formula	symmetry	system	functional	remark	result
tetragonal LaPtGe<sub>2</sub>Sn	I4mm, No. 107	-	PET-OMat-S (machine-learned potential)	-	average volume per atom 22.5 Å³ per atom
tetragonal V<sub>2</sub>TaN<sub>3</sub>	P4/mmm, No. 123	in the TaNb<sub>2</sub>N<sub>3</sub> lattice	DFT (PBEsol)	-	electronic density of states near the Fermi level (within about 0.2 eV) 0.836 states/eV per atom; spin polarisation near the Fermi level -9.89 %; largest local spin magnetic moment μ<sub>spin</sub> 0.431 μ_B
orthorhombic TlPt<sub>5</sub>	Cmmm, No. 65	-	PET-OMAD-S (machine-learned potential)	without LO-TO splitting	top zone-centre optical mode 172 cm⁻¹
BeTe	F-43m	-0.75% uniaxial strain along [110]	DFT (r2SCAN)	-	wavenumber of the lowest-lying optical phonon at the Brillouin zone centre (negative if imaginary) 456.5 cm⁻¹; mean κ<sub>lat</sub> (T = 300 K) 80.35 W/mK; average lattice thermal conductivity of the isotopically pure crystal at 300 K 164.2 W/mK
hexagonal TiSiC<sub>2</sub>	P6<sub>3</sub>mc, No. 186	-4.5% (10-10) biaxial strain	MACE-MPA-0 (machine-learned potential)	-	average volume per atom 11.0 Å³ per atom
tetragonal Sc<sub>2</sub>MgCAs	P4/mmm, No. 123	-	DFT (PBEsol)	-	wavenumber of the lowest-lying optical phonon at the Brillouin zone centre (negative if imaginary) 107.3 cm⁻¹
tetragonal LuAsTe	P4/nmm, No. 129	-	DFT (PBEsol)	-	electronic density of states near the Fermi level (within about 0.2 eV) 0.354 states/eV per atom; Hill shear modulus 41.30 GPa; VRH-averaged elastic modulus E 104.9 GPa; single-crystal elastic constant C11 133.8 GPa; single-crystal elastic constant C12 66.66 GPa; single-crystal elastic constant C13 43.60 GPa
AgLaPtAu	R3m	-	DFT (PBEsol)	without LO-TO splitting	top zone-centre optical mode 175 cm⁻¹